[r2SCAN meta-GGA] Nb4Mo3Ru7 [P2/m], W substituting for Mo (8-fold site), 1 in 6: substitution energy E_sub = -0.2 eV
[r²SCAN+rVV10+SOC] rhombohedral HfNi4Al3 [R-3m, No. 166], Pb substituting for Al (8-fold site), 1 of 12 replaced: substitution energy E_sub = 2.8 eV